DFT results

* gaseous Ru(NH2)3⁻, singlet, anion of: triamidoruthenium: B2GP-PLYP-D3(BJ)//ωB97X-D3(BJ) electronic energy of the triplet state with respect to the singlet state 0.83 eV